1. Ni3/4H-SiC(0001):H (one H on each top-layer Si), putative ground state, reactive adsorption included: DFT (PBEsol) (remark: the same calculation in r2SCAN+rVV10 missed its lab check; it reacts with the surface, and a lower structure may well be missing) binding energy per atom relative to isolated adatoms (positive = bound) 0.29 eV, E_f/atom, referenced to the bulk metal 1.19 eV, per-atom atomization energy of the supported cluster, to free atoms and the bare surface 4.27 eV
2. Al_5/Ge(100)-p(2×2), clean, asymmetric dimers, lowest-energy isomer identified, without surface reaction: DFT (PBEsol) (remark: the same calculation in r2SCAN+rVV10 missed its lab check; the intact adatom is only metastable; a much lower form may have been missed; rests on an intact structure that is metastable against reacting with the surface; the flat form isn't level) binding energy per atom relative to isolated adatoms (positive = bound) 0.57 eV
3. supported 4-atom Rh cluster on hydroxylated m-HfO2(-111) bearing 2.3 terminal and 2.3 bridging OH groups per square nanometre, lowest-energy isomer identified, without surface reaction: rev-vdW-DF2 (remark: the same calculation in r2SCAN+rVV10 missed its lab check; may include a change of the surface itself; rests on an intact structure that is metastable against reacting with the surface) binding energy per atom relative to isolated adatoms (positive = bound) 0.78 eV, ΔE for detaching one adatom to infinite separation on the surface 2.03 eV
4. 3-atom W cluster on H-terminated Ru(0001), H in fcc sites at full monolayer coverage, putative ground state, reactive adsorption included: DFT (PBEsol) (remark: the same calculation in r2SCAN+rVV10 missed its lab check; it reacts with the surface, and a lower structure may well be missing) binding energy per atom relative to isolated adatoms (positive = bound) 1.48 eV
5. Mg cluster of 5 atoms on β-Si3N4(10-10) carrying 4.5 NH2/nm² and 4.5 NH/nm², lowest-energy isomer identified, without surface reaction: r2SCAN+rVV10 (remark: this method missed its lab check) binding energy per atom relative to isolated adatoms (positive = bound) 0.54 eV, E_f/atom, referenced to the bulk metal 0.92 eV, per-atom atomization energy of the supported cluster, to free atoms and the bare surface 0.90 eV, binding energy relative to separate adsorbed clusters of 3 and 2 atoms (positive if bound) 1.28 eV
6. supported Re_2 cluster on W(110) with a half-monolayer (2×1) adlayer of O in 3-fold hollows, putative ground state, reactive adsorption included: DFT (PBEsol) (remark: the same calculation in r2SCAN+rVV10 missed its lab check; it reacts with the surface, and a lower structure may well be missing) binding energy per atom relative to isolated adatoms (positive = bound) 1.03 eV, E_f/atom, referenced to the bulk metal 2.05 eV, per-atom atomization energy of the supported cluster, to free atoms and the bare surface 6.74 eV
7. cluster of 6 Pt atoms on the bare RuO2(110) surface, lowest-energy isomer identified, without surface reaction: RPBE (remark: the same calculation in r2SCAN+rVV10 missed its lab check; the slab's magnetism may be an artefact) binding energy per atom relative to isolated adatoms (positive = bound) 1.21 eV, ΔE for detaching one adatom to infinite separation on the surface 1.33 eV, E_f/atom, referenced to the bulk metal 1.01 eV, per-atom atomization energy of the supported cluster, to free atoms and the bare surface 3.81 eV, binding energy relative to separate adsorbed clusters of 4 and 2 atoms (positive if bound) 1.98 eV, binding energy relative to separate adsorbed clusters of 3 and 3 atoms (positive if bound) 2.60 eV
8. cluster of 2 Mn atoms on the bare NiAl(110) surface, lowest-energy isomer identified, without surface reaction: r2SCAN+rVV10 (remark: this method missed its lab check) binding energy per atom relative to isolated adatoms (positive = bound) 0.02 eV, ΔE for detaching one adatom to infinite separation on the surface 0.03 eV, per-atom atomization energy of the supported cluster, to free atoms and the bare surface 2.93 eV
9. Nb_6 cluster on α-Al2O3(0001) hydroxylated with 15.3 bridging OH per nm², lowest-energy isomer identified, without surface reaction: HSE06+D3(BJ)//r2SCAN+rVV10 (remark: the same calculation in r2SCAN+rVV10 missed its lab check; may include a change of the surface itself; rests on an intact structure that is metastable against reacting with the surface) binding energy per atom relative to isolated adatoms (positive = bound) 2.59 eV, per-atom atomization energy of the supported cluster, to free atoms and the bare surface 4.15 eV, binding energy relative to separate adsorbed clusters of 4 and 2 atoms (positive if bound) 4.82 eV
10. a 5-atom Ti cluster on monolayer MoS2, lowest form found, unreacted with the surface: r2SCAN+rVV10 (remark: this method missed its lab check; the intact adatom is only metastable; rests on an intact structure that is metastable against reacting with the surface) binding energy per atom relative to isolated adatoms (positive = bound) 1.11 eV, ΔE for detaching one adatom to infinite separation on the surface 1.41 eV
11. adsorbed zinc cluster of 4 atoms on clean distorted cubic TaN(100), lowest-energy isomer identified, without surface reaction: RPBE (remark: the same calculation in r2SCAN+rVV10 missed its lab check; a soft, vacancy-free slab, unlike the real crystal) binding energy per atom relative to isolated adatoms (positive = bound) 0.24 eV, ΔE for detaching one adatom to infinite separation on the surface 0.36 eV, E_f/atom, referenced to the bulk metal 0.35 eV, per-atom atomization energy of the supported cluster, to free atoms and the bare surface 0.39 eV, binding energy relative to separate adsorbed clusters of 2 and 2 atoms (positive if bound) 0.53 eV
12. Fe_6/h-BN monolayer, lowest-energy isomer identified, without surface reaction: HSE06+D3(BJ)//r2SCAN+rVV10 (remark: the same calculation in r2SCAN+rVV10 missed its lab check) binding energy per atom relative to isolated adatoms (positive = bound) 1.54 eV, per-atom atomization energy of the supported cluster, to free atoms and the bare surface 1.58 eV, binding energy relative to separate adsorbed clusters of 4 and 2 atoms (positive if bound) 3.39 eV
13. 2-atom magnesium nucleus on the surface of monolayer MoTe2, lowest-energy isomer identified, without surface reaction: DFT (PBEsol) (remark: the same calculation in r2SCAN+rVV10 missed its lab check; a cluster changed between flat and heaped in this method) binding energy per atom relative to isolated adatoms (positive = bound) 0.19 eV, ΔE for detaching one adatom to infinite separation on the surface 0.38 eV, E_f/atom, referenced to the bulk metal 1.14 eV, per-atom atomization energy of the supported cluster, to free atoms and the bare surface 0.58 eV
14. Nb_2/Si(100)-p(2×2), clean, asymmetric dimers, lowest-energy isomer identified, without surface reaction: HSE06+D3(BJ)//r2SCAN+rVV10 (remark: the same calculation in r2SCAN+rVV10 missed its lab check; may include a change of the surface itself; the intact adatom is only metastable; rests on an intact structure that is metastable against reacting with the surface) binding energy per atom relative to isolated adatoms (positive = bound) 0.21 eV, ΔE for detaching one adatom to infinite separation on the surface 0.42 eV
15. clean m-ZrO2(-111) surface with an adsorbed Ir_2 cluster, lowest-energy isomer identified, without surface reaction: rev-vdW-DF2 (remark: the same calculation in r2SCAN+rVV10 missed its lab check; rests on an intact structure that is metastable against reacting with the surface) binding energy per atom relative to isolated adatoms (positive = bound) 1.12 eV, ΔE for detaching one adatom to infinite separation on the surface 2.24 eV, E_f/atom, referenced to the bulk metal 3.31 eV, per-atom atomization energy of the supported cluster, to free atoms and the bare surface 4.39 eV
16. a 4-atom Ag cluster on bare rutile TiO2(110), lowest form found, unreacted with the surface: r2SCAN+rVV10 (remark: this method missed its lab check; depends on the slab's thickness) binding energy per atom relative to isolated adatoms (positive = bound) 0.90 eV, ΔE for detaching one adatom to infinite separation on the surface 0.90 eV, E_f/atom, referenced to the bulk metal 1.19 eV, per-atom atomization energy of the supported cluster, to free atoms and the bare surface 1.98 eV, binding energy relative to separate adsorbed clusters of 2 and 2 atoms (positive if bound) 0.61 eV
17. a 5-atom Sn cluster on Mo(110), with half a layer of O in threefold hollows (2×1), lowest form found, unreacted with the surface: DFT (PBEsol) (remark: the same calculation in r2SCAN+rVV10 missed its lab check; a larger cell may hold a lower, longer shape; a cluster changed between flat and heaped in this method) binding energy per atom relative to isolated adatoms (positive = bound) -0.02 eV, ΔE for detaching one adatom to infinite separation on the surface 0.29 eV, binding energy relative to separate adsorbed clusters of 3 and 2 atoms (positive if bound) -0.13 eV
18. a 5-atom Mn cluster on Pt(111), lowest form found, unreacted with the surface: RPBE (remark: the same calculation in r2SCAN+rVV10 missed its lab check) binding energy per atom relative to isolated adatoms (positive = bound) -0.08 eV, ΔE for detaching one adatom to infinite separation on the surface -0.08 eV, per-atom atomization energy of the supported cluster, to free atoms and the bare surface 3.45 eV, binding energy relative to separate adsorbed clusters of 3 and 2 atoms (positive if bound) -0.08 eV
19. cluster of 5 Al atoms on bare CoSi2(111) ending in Si-Co-Si, lowest-energy isomer identified, without surface reaction: r2SCAN+rVV10 (remark: this method missed its lab check; the flat form isn't level) binding energy per atom relative to isolated adatoms (positive = bound) -0.67 eV, ΔE for detaching one adatom to infinite separation on the surface -1.45 eV, E_f/atom, referenced to the bulk metal -0.36 eV, per-atom atomization energy of the supported cluster, to free atoms and the bare surface 4.10 eV, binding energy relative to separate adsorbed clusters of 3 and 2 atoms (positive if bound) -0.01 eV
20. a 5-atom Mg cluster on monolayer 1T-HfS2, lowest form found, unreacted with the surface: r2SCAN+rVV10 (remark: this method missed its lab check) binding energy per atom relative to isolated adatoms (positive = bound) -0.08 eV, ΔE for detaching one adatom to infinite separation on the surface 0.16 eV, E_f/atom, referenced to the bulk metal 0.37 eV, per-atom atomization energy of the supported cluster, to free atoms and the bare surface 1.44 eV, binding energy relative to separate adsorbed clusters of 3 and 2 atoms (positive if bound) 0.41 eV
21. Fe3 cluster on Rh(111), lowest-energy isomer identified, without surface reaction: RPBE (remark: the same calculation in r2SCAN+rVV10 missed its lab check) binding energy per atom relative to isolated adatoms (positive = bound) 0.17 eV, ΔE for detaching one adatom to infinite separation on the surface 0.37 eV, E_f/atom, referenced to the bulk metal 0.53 eV, per-atom atomization energy of the supported cluster, to free atoms and the bare surface 3.73 eV
22. cluster of 4 Bi atoms on the bare ZrN(100) surface, lowest-energy isomer identified, without surface reaction: r2SCAN+rVV10 (remark: this method missed its lab check) binding energy per atom relative to isolated adatoms (positive = bound) -0.01 eV, per-atom atomization energy of the supported cluster, to free atoms and the bare surface 2.99 eV, binding energy relative to separate adsorbed clusters of 2 and 2 atoms (positive if bound) 0.60 eV
23. cluster of 3 In atoms on the bare InP(110) surface, lowest-energy isomer identified, without surface reaction: rev-vdW-DF2 (remark: the same calculation in r2SCAN+rVV10 missed its lab check; the flat form isn't level) binding energy per atom relative to isolated adatoms (positive = bound) 0.21 eV, ΔE for detaching one adatom to infinite separation on the surface 0.43 eV, per-atom atomization energy of the supported cluster, to free atoms and the bare surface 2.19 eV
24. Sb_3 cluster on TiN(111) with F at 100% of the next-layer N sites, lowest-energy isomer identified, without surface reaction: DFT (PBEsol) (remark: the same calculation in r2SCAN+rVV10 missed its lab check; rests on an intact structure that is metastable against reacting with the surface; an idealized termination) binding energy per atom relative to isolated adatoms (positive = bound) 2.04 eV, ΔE for detaching one adatom to infinite separation on the surface 2.62 eV
25. a 6-atom Re cluster on graphene, lowest form found, unreacted with the surface: DFT (PBEsol) (remark: the same calculation in r2SCAN+rVV10 missed its lab check) binding energy per atom relative to isolated adatoms (positive = bound) 4.56 eV, ΔE for detaching one adatom to infinite separation on the surface 6.56 eV
26. Fe4 cluster on Ir(111), lowest-energy isomer identified, without surface reaction: RPBE (remark: the same calculation in r2SCAN+rVV10 missed its lab check) binding energy per atom relative to isolated adatoms (positive = bound) 0.11 eV, ΔE for detaching one adatom to infinite separation on the surface 0.26 eV, E_f/atom, referenced to the bulk metal 0.37 eV, per-atom atomization energy of the supported cluster, to free atoms and the bare surface 3.90 eV, binding energy relative to separate adsorbed clusters of 2 and 2 atoms (positive if bound) 0.43 eV
27. Zn4 cluster on Ti(0001), lowest-energy isomer identified, without surface reaction: DFT (PBEsol) (remark: the same calculation in r2SCAN+rVV10 missed its lab check; a larger cell may hold a lower, longer shape; the program warned about an electronic state; the slab's magnetism may be an artefact) binding energy per atom relative to isolated adatoms (positive = bound) 0.08 eV, ΔE for detaching one adatom to infinite separation on the surface 0.14 eV, E_f/atom, referenced to the bulk metal -0.37 eV, per-atom atomization energy of the supported cluster, to free atoms and the bare surface 1.95 eV, binding energy relative to separate adsorbed clusters of 2 and 2 atoms (positive if bound) 0.19 eV
28. Sn4 cluster on Ag(111), lowest-energy isomer identified, without surface reaction: RPBE (remark: the same calculation in r2SCAN+rVV10 missed its lab check) binding energy per atom relative to isolated adatoms (positive = bound) 0.58 eV, ΔE for detaching one adatom to infinite separation on the surface 0.73 eV, per-atom atomization energy of the supported cluster, to free atoms and the bare surface 2.83 eV, binding energy relative to separate adsorbed clusters of 2 and 2 atoms (positive if bound) 0.92 eV
29. Fe6 cluster on Ta(110), lowest-energy isomer identified, without surface reaction: r2SCAN+rVV10 (remark: this method missed its lab check) binding energy per atom relative to isolated adatoms (positive = bound) 0.22 eV, ΔE for detaching one adatom to infinite separation on the surface 0.31 eV, E_f/atom, referenced to the bulk metal 0.30 eV, per-atom atomization energy of the supported cluster, to free atoms and the bare surface 4.58 eV, binding energy relative to separate adsorbed clusters of 4 and 2 atoms (positive if bound) 0.43 eV, binding energy relative to separate adsorbed clusters of 3 and 3 atoms (positive if bound) 0.33 eV
30. 4-atom Co nucleus on low-cristobalite SiO2(101) carrying 4.9 Si-H surface species per nm², lowest-energy isomer identified, without surface reaction: r2SCAN+rVV10 (remark: this method missed its lab check; rests on an intact structure that is metastable against reacting with the surface) binding energy per atom relative to isolated adatoms (positive = bound) 1.94 eV, ΔE for detaching one adatom to infinite separation on the surface 2.95 eV, per-atom atomization energy of the supported cluster, to free atoms and the bare surface 2.38 eV, binding energy relative to separate adsorbed clusters of 2 and 2 atoms (positive if bound) 3.14 eV
31. a 5-atom In cluster on bare TiC(100), lowest form found, unreacted with the surface: DFT (PBEsol) (remark: the same calculation in r2SCAN+rVV10 missed its lab check; a larger cell may hold a lower, longer shape) binding energy per atom relative to isolated adatoms (positive = bound) 0.46 eV, ΔE for detaching one adatom to infinite separation on the surface 0.63 eV, per-atom atomization energy of the supported cluster, to free atoms and the bare surface 2.74 eV, binding energy relative to separate adsorbed clusters of 3 and 2 atoms (positive if bound) 1.35 eV
32. a 5-atom Fe cluster on monolayer WS2, lowest form found, unreacted with the surface: DFT (PBEsol) (remark: the same calculation in r2SCAN+rVV10 missed its lab check) binding energy per atom relative to isolated adatoms (positive = bound) 0.89 eV, ΔE for detaching one adatom to infinite separation on the surface 1.01 eV, E_f/atom, referenced to the bulk metal 2.20 eV, per-atom atomization energy of the supported cluster, to free atoms and the bare surface 3.46 eV